Calculated properties

Within r2SCAN, hcp ruthenium (10-10) surface beneath a thin melt-quenched layer of RuO<sub>2</sub> (92 Å² surface cell, slab cut so its surface layer lies 0.78 Å above the subsurface layer, covered by 42 atoms per nm², mean of 2 samples) (remark: a learned potential made the layer) is found to have a mean Ru-O bond length between added atoms and substrate of 2.10 Å and a d<sub>avg</sub> of Ru–Ru bonds between added and substrate atoms of 2.92 Å.

Within r2SCAN, single O adsorbate per surface cell on the (110) surface of CsCl-type RuSi (cell cross-section parallel to the surface: 96 Å²) is found to have a mean Ru-O bond length between added atoms and substrate of 2.17 Å and a mean Si-O bond length between added atoms and substrate of 1.64 Å.